Simulation summary

Calculations on AlI2 adsorbed on Mo(111) with rev-vdW-DF2 yield a q$_{ads}$ (Bader) of -0.20 e, a work function change upon adsorption at one adsorbate per 1.2 nm² of 0.25 eV and a highest harmonic vibrational frequency of the adsorbate of 271 cm-1. With rev-vdW-DF2, we obtain for CH$_{2}$CHCHC bound to the silicon-terminated (10$\bar{1}$1) face of hexagonal-phase MoSi$_{2}$ a q$_{ads}$ (Bader) of -2.24 e, a work function change upon adsorption at one adsorbate per 1.07 nm² of -0.54 eV and a highest harmonic vibrational frequency of the adsorbate of 3058 cm-1. With r2SCAN+rVV10, we obtain for CN adsorbed on α-cristobalite SiO2(101) with 4.9 single silanols per nm² (coverage 0.61 per nm², intact) (remark: at best metastable, as a reacted form is lower in r2SCAN+rVV10) an adsorbate net charge from Bader analysis of -0.18 e, a shift in the local vacuum level above the surface upon adsorption of 0.19 eV and a magnitude of the net Hirshfeld spin moment on the adsorbate of 0.72 μ_B. With r2SCAN+rVV10, we obtain for atomic oxygen on the bare Nb(110) surface (surface concentration 0.81E14 cm-2) an adsorbate net charge from Bader analysis of -1.24 e, an adsorption-induced work function change of -0.07 eV and a magnitude of the net Hirshfeld spin moment on the adsorbate of 0.00 μ_B. With r2SCAN+rVV10, we obtain for Cl$_{2}$ on Si(100)-(2×1) where every dimer carries one NH$_{2}$ on one atom and one H on the other, the NH$_{2}$ always on the same side of the row (adsorbed without dissociation, 0.85/nm²) (remark: at best metastable, as a reacted form is lower in r2SCAN+rVV10) an adsorbate net charge from Bader analysis of -0.30 e and a shift in the local vacuum level above the surface upon adsorption of 0.80 eV. With r2SCAN+rVV10, we obtain for Cl$_{2}$ adsorbed on Ru(0001) precovered with 1 ML H in fcc hollows (adsorbed without dissociation, 0.99/nm²) (remark: at best metastable, as a reacted form is lower in r2SCAN+rVV10) an adsorbate net charge from Bader analysis of -0.12 e and an adsorption-induced work function change of 0.38 eV. Calculations on AlMe3 adsorbed on bare β-Si3N4(0001) (coverage 0.67 per nm², intact) with r2SCAN+rVV10 (remark: the surface is metastable, as it has a lower form; at best metastable, as a reacted form is lower in r2SCAN+rVV10) yield an adsorbate net charge from Bader analysis of 0.11 e and a shift in the local vacuum level above the surface upon adsorption of -1.10 eV. With r2SCAN+rVV10, we obtain for the SiH$_{3}$(NiPr$_{2}$) adsorption complex on clean Cu(111) (adsorbed without dissociation, 1.14/nm²) (remark: at best metastable, as a reacted form is lower in r2SCAN+rVV10) an adsorbate net charge from Bader analysis of -0.07 e and an adsorption-induced work function change of -1.18 eV. Calculations on C2(ads) on HfSi(210) (Si-term., b < c < a) with rev-vdW-DF2 yield a q$_{ads}$ (Bader) of -1.90 e, a work function change upon adsorption at one adsorbate per 1.07 nm² of 0.22 eV and a highest harmonic vibrational frequency of the adsorbate of 1436 cm-1. Calculations on PCl3 adsorbed on TiN(111), with a full layer of NH in the places of the next N (coverage 1.08 per nm², intact) with r2SCAN+rVV10 (remark: an idealized termination) yield an adsorbate net charge from Bader analysis of -0.06 e and an adsorption-induced work function change of 0.07 eV. With rev-vdW-DF2, we obtain for Rh(CH$_{2}$CHCH$_{2}$)$_{2}$(CH$_{2}$CHCH) on Si-terminated RhSi(011) (MnP prototype, axes b < a < c) a q$_{ads}$ (Bader) of -2.44 e, a work function change upon adsorption at one adsorbate per 1.58 nm² of -0.55 eV and a highest harmonic vibrational frequency of the adsorbate of 3090 cm-1. Calculations on CH$_{3}$CH$_{2}$CH$_{2}$CH/Ir(111) with rev-vdW-DF2 yield a q$_{ads}$ (Bader) of -0.11 e, a work function change upon adsorption at one adsorbate per 1.03 nm² of -0.73 eV and a highest harmonic vibrational frequency of the adsorbate of 3013 cm-1. Calculations on the AlH$_{2}$ adsorbate on the Al/Sc-terminated Al$_{3}$Sc(111) facet with rev-vdW-DF2 (remark: some starts fell apart, so it may be short-lived) yield a q$_{ads}$ (Bader) of -0.22 e, a work function change upon adsorption at one adsorbate per 1.16 nm² of 0.17 eV and a highest harmonic vibrational frequency of the adsorbate of 1885 cm-1. With rev-vdW-DF2, we obtain for dmap adsorbed on Ni-terminated δ-Ni2Si(100) (axes b < a < c) (dmap: 1-dimethylamino-2-propoxide) a q$_{ads}$ (Bader) of -0.66 e, a work function change upon adsorption at one adsorbate per 1.05 nm² of -1.23 eV and a highest harmonic vibrational frequency of the adsorbate of 3044 cm-1. Calculations on OH adsorbed on Al-terminated γ-TiAl(110) with rev-vdW-DF2 yield a q$_{ads}$ (Bader) of -0.97 e, a work function change upon adsorption at one adsorbate per 1.37 nm² of -0.13 eV and a highest harmonic vibrational frequency of the adsorbate of 3525 cm-1. Calculations on Ti(CH3C(CH2)CH3)(N(CH3)2)2Cl adsorbed on Al-terminated Al3Ti(110) with rev-vdW-DF2 yield a q$_{ads}$ (Bader) of -2.34 e, a work function change upon adsorption at one adsorbate per 1.87 nm² of -0.42 eV and a highest harmonic vibrational frequency of the adsorbate of 3024 cm-1.